Simulation summary

We ran r2SCAN on B19 IrW and found that its principal plasma energy ratio ħω_p,mid/ħω_p,max is 0.97, its flat-surface absorptance averaged over the solar spectrum is 42 %, its luminous transmittance in daylight (200 nm film) is 0.00 %, its plasmonic FOM (−Re ε/Im ε) at 555 nm is 0.00, its reflectivity R(λ = 555 nm) is 50 % and its reflectivity difference ΔR between polarisations at λ = 555 nm is 12 points.

When Y2InGe2 (yttrium indium germanide) in P4/mbm, no. 127 is calculated with r2SCAN, the principal plasma energy ratio ħω_p,mid/ħω_p,max is 0.87, the flat-surface absorptance averaged over the solar spectrum is 45 %, the luminous transmittance in daylight (10 nm film) is 22 %, the plasmonic FOM (−Re ε/Im ε) at 633 nm is 0.02, the reflectivity R(λ = 633 nm) is 58 % and the reflectivity difference ΔR between polarisations at λ = 633 nm is 6 points.

We ran r2SCAN on PrZnSn in P63/mmc and found that its principal plasma energy ratio ħω_p,mid/ħω_p,max is 1, its flat-surface absorptance averaged over the solar spectrum is 48 %, its luminous transmittance in daylight (10 nm film) is 25 %, its plasmonic FOM (−Re ε/Im ε) at 250 nm is 0.616, its reflectivity R(λ = 250 nm) is 55 % and its reflectivity difference ΔR between polarisations at λ = 250 nm is 22 points.

We ran r2SCAN on Sc3AsTe2 in C2/m, no. 12 and found that its principal plasma energy ratio ħω_p,mid/ħω_p,max is 0.97, its flat-surface absorptance averaged over the solar spectrum is 61 %, its luminous transmittance in daylight (200 nm film) is 0.00 %, its plasmonic FOM (−Re ε/Im ε) at 555 nm is 0.00, its reflectivity R(λ = 555 nm) is 28 % and its reflectivity difference ΔR between polarisations at λ = 555 nm is 2 points.